DFT results

When LaLuO₃ (perovskite) ((001) epilayer, 0% equibiaxial strain, Pnma, pseudocubic axes chosen so that a ≤ b) is calculated with r2SCAN+rVV10 (remark: not checked against measurements; from finite fields, so perhaps 2-3% low), the clamped-ion permittivity ε_∞,a is 4.32, the clamped-ion permittivity along the b axis is 4.14 and the ε_∞ along c is 4.32.
We ran transition-state theory on rev-vdW-DF2//r2SCAN+rVV10 on the reaction [C2H2N3]* + HfCp(NMe2)3 → NMe2* + [C2H2N3]Hf(C5H5)(NMe2)2 (HfCp(NMe2)3 = (cyclopentadienyl)tris(dimethylamido)hafnium) at a full inhibitor layer of 1,2,4-triazole (bound by triazole + NH2* → C2H2N3* + NH3; 3.4 per nm²), less one molecule per cell, on amorphous Si3N4 with 4.3 NH2 and 4.3 NH per nm² (1.16 nm² cell, gas at 10 Pa) (remark: not checked against measurements; a lower path may exist; its edge-sharing tetrahedra may be unusually reactive; one patch of a glass that a learned potential made; the slab has a lower form; with estimated vibrations) and found that its log10 of the rate constant from the adsorbed state in s⁻¹ at 250 °C is -13.2.
When Hf at the Zn position in wurtzite zinc(II) oxide (space group #186) (defects of charge +2 at 1×10²⁰ cm⁻³, no scattering by free electrons or holes, mean over crystal directions) is calculated with r2SCAN + T-matrix and Boltzmann transport (remark: this method missed its lab check on dopants that give free carriers; the defect's scattering is probably a little low; the change in the bonds probably reaches beyond the atoms calculated), the lattice thermal conductivity suppression (1 − κ_L/κ_L,0) at 300 K is 48 % and the 300 K thermal resistivity rise due to defects is 19 m K/kW.
When vacant O site in amorphous Ga–Zn oxide (Ga:Zn = 1:2) is calculated with DD-PBE0 (remark: a learned potential made the glass; not checked against measurements), the standard deviation over sites of the lowest single-hop vacancy migration barrier, charge +2 is 0.35 eV.
We ran r2SCAN on an O atom (bonded to 4 In; 3.24 Å from the defect) at an O vacancy (charge +2; the missing O was bonded to 2 In, 1 Ga and 1 Zn; nearest metals In at 2.1 Å, In at 2.3 Å, Ga at 2.4 Å, Zn at 2.9 Å and Ga at 3.3 Å) in amorphous In-Ga-Zn oxide (In:Ga:Zn = 3:1:2) (remark: not checked against measurements; a learned potential made the glass; includes a lasting rearrangement of the glass; without the cell's charged background, about 0.2 eV higher per unit of positive charge; with the core hole its sign may differ) and found that its O 1s XPS binding energy shift (initial-state approximation) referenced to the mean of all O sites in the defect-free film is -0.03 eV and its change in the atom's initial-state O 1s binding energy on introducing the defect is -0.13 eV.
When cleavage along a (110) plane decorated with H interstitials in gallium(III) arsenide (space group #216) (cleavage between two atomic planes spaced 2.00 Å, exposing Ga and As on each face, electrically neutral cell, H areal density in the plane 8.8 atoms/nm² or 2 per primitive mesh) is calculated with r2SCAN (remark: the guests' form in the crystal is probably only metastable), the traction at a rigid opening displacement of 0.25 Å is 11.3 GPa, the traction at a rigid opening displacement of 0.45 Å is 14.8 GPa, the traction at a rigid opening displacement of 0.6 Å is 15.4 GPa, the traction at a rigid opening displacement of 0.65 Å is 15.4 GPa, the traction at a rigid opening displacement of 0.9 Å is 14.0 GPa and the traction at a rigid opening displacement of 1.4 Å is 8.68 GPa.
When an O atom (bonded to 1 Ga and 2 Zn; 2.64 Å from the defect) at interstitial H (charge +1; as a hydroxyl; nearest metals Zn at 2.5 Å, Zn at 2.5 Å, In at 2.5 Å, Ga at 2.8 Å and Ga at 2.8 Å) in amorphous In-Ga-Zn oxide (In:Ga:Zn = 4:2:3) is calculated with LAK on r2SCAN geometries (remark: such values missed their lab check; a learned potential made the glass), the ¹⁷O quadrupole coupling constant (C_Q) is 3.86 MHz.
When an additional sodium atom in the amorphous La₂Si₂O₇ matrix (q = +1, E_F = E_g/2 above the VBM, average of the lowest-energy sites of all cells) is calculated with PBEsol on r2SCAN geometries (remark: not checked against measurements; a learned potential made the glass), the heat of solution relative to bulk Na is -1.74 eV and the solution energy relative to a free Na atom is -2.89 eV.
We ran RPBE on rescaled PBEsol geometries on the [011] step on the (100) surface of rhodium metal (space group #225) (obtained from the unreconstructed stepped (5 1̄ 1) surface with single-layer steps and 6.7 Å terraces) (remark: such dipoles came out smaller than the few measured ones) and found that its dipole moment per step-edge period μ_step (positive for a work function decrease) is 0.089 D.
We ran rev-vdW-DF2 on the (111) surface of CoSi2 (space group Fm-3m) (outer planes as cut: Si/Co/Si/Si at depths of 0.0/0.8/1.5/3.1 Å) (remark: not checked against measurements) and found that its surface energy γ is 1.64 J m⁻².
When an O–C defect pair (Oᵢ–C_Al) in sapphire (aluminum oxide) (charge 0, spin 1/2, about C1 symmetry, nucleus: Al with 6 O at 1.80 to 2.02 Å, 1.86 Å from the atom with the most spin) is calculated with r2SCAN on HSE06 geometries (remark: this charge is never the stable one), the Voronoi atomic spin population ρ is -0.004 electrons.
When the reaction Ge2H6 → Ge2H5* + H* (with the H going to the surface's N or O, opening one of the surface's Si-N bonds) on amorphous Si₂N₂O (1.7 NH₂/nm², 3.4 OH/nm², 3.4 NH/nm²) (surface cell area 1.18 nm²) is calculated with optB88-vdW//r2SCAN+rVV10 (remark: not checked against measurements; its edge-sharing tetrahedra may be unusually reactive; one patch of a glass that a learned potential made; the slab has a lower form), the reaction energy from the separated reactants to the adsorbed products is -0.18 eV.
We ran r2SCAN on an O atom (bonded to 1 Ga and 3 Zn at 1.87 to 2.15 Å) in glassy InGaZnO₄ (defect-free, melt-quenched sample 2) (remark: such values missed their lab check; a learned potential made the glass) and found that its ¹⁷O quadrupole coupling constant (C_Q) is 2.59 MHz and its EFG asymmetry parameter η is 0.87.
When decomposition of adsorbed Si(CH₃)(OH) to adsorbed SiCH₃ and adsorbed OH on the W(110) surface is calculated with rev-vdW-DF2 (remark: not checked against measurements), the reaction energy E_rxn, non-interacting separate adsorbates is -0.72 eV.
When the dissociation of AlH(hfac)* into AlH* and hfac* on Ru(0001) (hfac: hexafluoroacetylacetonate) is calculated with r2SCAN+rVV10//rev-vdW-DF2 (remark: the same calculation in rev-vdW-DF2 missed its lab check), the forward barrier E_a,fwd, referenced to the adsorbed reactant is 1.45 eV.
When CHCC(ads) → CCC(ads) + H(ads) on Si-terminated TaSi₂(101̄2) is calculated with harmonic transition-state theory on optB88-vdW//rev-vdW-DF2 (remark: the same calculation in rev-vdW-DF2 missed its lab check on barriers; the surface itself rearranges), the log10(k_f/s⁻¹) at 200 °C is 0.9, the log10(k_f/s⁻¹) at 300 °C is 3.0, the log10(k_f/s⁻¹) at 400 °C is 4.5 and the log10 of the reverse rate constant in s⁻¹ at 300 °C, per site at unit coverages is 5.0.
When polar orthorhombic (Pca21) ZrO₂ with Te on 3.12% of the cation sites (fully relaxed, single Zr₃₁TeO₆₄ SQS) is calculated with LDA (remark: not checked against measurements), the lattice constant a is 5.224 Å, the b-axis length is 5.024 Å and the lattice constant c is 5.036 Å.
We ran HSE06 on r2SCAN geometries on an H atom (neighbours In at 1.87 Å (which has 4 O), In at 1.88 Å (5 O); nearest O at 2.47 and 2.68 Å; H at 2.08 Å) at an O vacancy holding two H (charge 0; as two H on metals; the missing O was bonded to 3 In and 1 Ga; nearest metals Ga at 1.9 Å, In at 2.3 Å, In at 2.6 Å, In at 2.6 Å and Ga at 3.3 Å) in a-In–Ga–Zn–O with cation ratio In:Ga:Zn = 2:1:2 (remark: such values missed their lab check, which had only other elements; a learned potential made the glass) and found that its ²H QCC (C_Q) is 0.077 MHz and its EFG asymmetry parameter η is 0.04.
We ran HSE06 at r2SCAN's lattice on a H–Mg defect pair (Hᵢ–Mg_Hf) in monoclinic hafnia (charge state -1, C1 symmetry) and found that its length of the defect's H-O bond is 0.986 Å and its H···O distance from the defect H atom to the nearest acceptor it points toward is 1.737 Å.
We ran optB88-vdW//r2SCAN+rVV10 on the reaction WF6 → WF5* + F* on bare Co(0001) (0.84 nm² cell) (remark: r2SCAN+rVV10 missed its lab check on barriers; a higher saddle may lie on the way) and found that its E_a from the adsorbed state is 0.03 eV and its ΔE_TS (vs. separated reactants) is -0.28 eV.
When layered hexagonal Al₀.₈₃Sc₀.₁₇N doped with 8.33 cat% Ga, held flat (fully relaxed, single Al₃₆Sc₈Ga₄N₄₈ SQS) is calculated with PBEsol (remark: not checked against measurements), the ΔE relative to wurtzite is 135.2 meV per formula unit.
We ran HSE06 on an O vacancy with added 2 F near the interface of amorphous Al2O3 on amorphous InGaZnO4 (0.2 Å into the amorphous InGaZnO4 from interface 1) (remark: one site in one model; a lower structure may be missing; not checked against measurements) and found that its passivation reaction energy referenced to F₂ molecules, with the Fermi level at mid-gap of amorphous InGaZnO₄ (negative = exothermic) is -4.50 eV and its passivation energy, 2 HF in and H₂ out, exothermic < 0, Fermi level at amorphous InGaZnO₄ mid-gap is 1.31 eV.
We ran RPBE on rescaled r2SCAN geometries on hydrogen trapped by the titanium vacancy in titanium disilicide (space group #70) (H coordinated by 2 Si and 1 Ti) (remark: not checked against measurements) and found that its binding energy of interstitial hydrogen to the vacancy excluding ZPE (positive for attraction) is 0.25 eV and its zero-point-corrected vacancy binding energy E_bind of interstitial H (ZPE from r2SCAN, positive when binding is favorable) is 0.28 eV.
We ran r2SCAN ΔSCF on r2SCAN+rVV10 geometries on a surface O atom (bonded to 2 Si, and to Al of the adsorbate; 0.6 Å below the adsorbate-free surface's top heavy atom) beside intact adsorbed AlMe2Cl on dried amorphous SiO2, with strained, exposed Si and 1.4 free OH per nm² (coverage 0.69 per nm²) (remark: its lab check passed, but had no case like this; one small patch, and a learned potential made the glass; the surface is metastable, as it has a lower form; at best metastable, as a reacted form is lower) and found that its oxygen 1s ionisation energy referred to the adsorbate-free surface's vacuum level after calibration against a single measured line is 537.89 eV, its oxygen 1s core-electron binding energy shift (ΔCEBE) from the same level in the substrate is -0.28 eV, its initial-state contribution to the O 1s core-level shift relative to the substrate peak is 0.18 eV and its screening component of the substrate-referenced oxygen 1s binding-energy shift is -0.46 eV.